r2SCAN+rVV10 run on Cs3Sn2I4Br3 in Imm2, #44 finished: electric field gradient V_zz at Sn = -2.28 ×10²¹ V/m², electric field gradient asymmetry η at the tin nucleus = 0.97
r2SCAN meta-GGA run on ScPdSn in P-62m, #189 finished: electric field gradient V_zz at Sc = -1.13 ×10²¹ V/m², electric field gradient asymmetry η at the scandium nucleus = 0.25, magnitude of C_Q(Sc) = 6.01 MHz, highest Sc NQR frequency = 1.28 MHz, electric field gradient V_zz at Sn = -10.3 ×10²¹ V/m², electric field gradient asymmetry η at the tin nucleus = 0.89
r2SCAN+U run on Rb2HgNiF6 in Fm-3m, #225 finished: electric field gradient V_zz at Rb = -0.007 ×10²¹ V/m², electric field gradient asymmetry η at the rubidium nucleus = 0.00, magnitude of C_Q(Rb) = 0.024 MHz, highest Rb NQR frequency = 0.012 MHz, electric field gradient V_zz at Ni = 0.024 ×10²¹ V/m², electric field gradient asymmetry η at the nickel nucleus = 0.00
r2SCAN+U run on Rb2KUCl6 in C2/m, #12 finished: electric field gradient V_zz at Rb = -2.23 ×10²¹ V/m², electric field gradient asymmetry η at the rubidium nucleus = 0.55, magnitude of C_Q(Rb) = 7.21 MHz, highest Rb NQR frequency = 3.78 MHz, electric field gradient V_zz at K = -0.71 ×10²¹ V/m², electric field gradient asymmetry η at the potassium nucleus = 0.23
r2SCAN meta-GGA run on alpha-ZnP2 in P43212 finished: electric field gradient V_zz at Zn = -1.90 ×10²¹ V/m², electric field gradient asymmetry η at the zinc nucleus = 0.57, magnitude of C_Q(Zn) = 5.60 MHz, highest Zn NQR frequency = 1.59 MHz
r2SCAN meta-GGA run on Ca2Rh2O7 in Fd-3m, #227 finished: electric field gradient V_zz at Ca = -7.46 ×10²¹ V/m², electric field gradient asymmetry η at the calcium nucleus = 0.00, magnitude of C_Q(Ca) = 7.36 MHz, highest Ca NQR frequency = 1.58 MHz, electric field gradient V_zz at Rh = -4.09 ×10²¹ V/m², electric field gradient asymmetry η at the rhodium nucleus = 0.00
r2SCAN meta-GGA run on BaRhSn2 in Cmcm, #63 finished: electric field gradient V_zz at Ba = -9.85 ×10²¹ V/m², electric field gradient asymmetry η at the barium nucleus = 0.83, magnitude of C_Q(Ba) = 56.2 MHz, highest Ba NQR frequency = 31.2 MHz, electric field gradient V_zz at Rh = -3.24 ×10²¹ V/m², electric field gradient asymmetry η at the rhodium nucleus = 0.56
r2SCAN+U run on columbite-type nickel metavanadate in Pbcn, #60 finished: electric field gradient V_zz at Ni = -1.04 ×10²¹ V/m², electric field gradient asymmetry η at the nickel nucleus = 0.15, magnitude of C_Q(Ni) = 4.09 MHz, highest Ni NQR frequency = 2.05 MHz, electric field gradient V_zz at V = 4.43 ×10²¹ V/m², electric field gradient asymmetry η at the vanadium nucleus = 0.26
r2SCAN meta-GGA run on YPdCuSi2 in I-4m2, #119 finished: electric field gradient V_zz at Cu = 0.08 ×10²¹ V/m², electric field gradient asymmetry η at the copper nucleus = 0.00, magnitude of C_Q(Cu) = 0.428 MHz, highest Cu NQR frequency = 0.214 MHz, electric field gradient V_zz at Si = 0.66 ×10²¹ V/m², electric field gradient asymmetry η at the silicon nucleus = 0.63
r2SCAN+rVV10 run on C5H5O4Cl in P-1, #2 finished: electric field gradient V_zz at Cl = 34.3 ×10²¹ V/m², electric field gradient asymmetry η at the chlorine nucleus = 0.23, magnitude of C_Q(Cl) = 67.7 MHz, highest Cl NQR frequency = 34.2 MHz
r2SCAN+rVV10 run on LaSnS in P4/nmm finished: electric field gradient V_zz at S = -2.48 ×10²¹ V/m², electric field gradient asymmetry η at the sulfur nucleus = 0.00, magnitude of C_Q(S) = 4.16 MHz, highest S NQR frequency = 2.08 MHz
r2SCAN meta-GGA run on YHfCu6 in Pmm2 finished: electric field gradient V_zz at Y = 2.79 ×10²¹ V/m², electric field gradient asymmetry η at the yttrium nucleus = 0.95, electric field gradient V_zz at Hf = 6.84 ×10²¹ V/m², electric field gradient asymmetry η at the hafnium nucleus = 0.34, magnitude of C_Q(Hf) = 557 MHz, highest Hf NQR frequency = 118 MHz
r2SCAN+rVV10 run on C14H14MnN2O5S2 in C2/c, #15 finished: electric field gradient V_zz at N = -7.21 ×10²¹ V/m², electric field gradient asymmetry η at the nitrogen nucleus = 0.07, magnitude of C_Q(N) = 3.57 MHz, highest N NQR frequency = 2.74 MHz, electric field gradient V_zz at Mn = -2.58 ×10²¹ V/m², electric field gradient asymmetry η at the manganese nucleus = 0.10
r2SCAN meta-GGA run on CaPd3O6 in Cmmm, #65 finished: electric field gradient V_zz at Ca = -5.57 ×10²¹ V/m², electric field gradient asymmetry η at the calcium nucleus = 0.25, magnitude of C_Q(Ca) = 5.50 MHz, highest Ca NQR frequency = 1.17 MHz
r2SCAN meta-GGA run on NaAtO3 in Pnma, #62 finished: electric field gradient V_zz at Na = -0.95 ×10²¹ V/m², electric field gradient asymmetry η at the sodium nucleus = 0.94, magnitude of C_Q(Na) = 2.40 MHz, highest Na NQR frequency = 1.36 MHz, electric field gradient V_zz at At = -79.8 ×10²¹ V/m², electric field gradient asymmetry η at the astatine nucleus = 0.18
r2SCAN meta-GGA run on PbY2CdO6 in R3 finished: electric field gradient V_zz at Pb = 7.10 ×10²¹ V/m², electric field gradient asymmetry η at the lead nucleus = 0.00, electric field gradient V_zz at Cd = 6.71 ×10²¹ V/m², electric field gradient asymmetry η at the cadmium nucleus = 0.00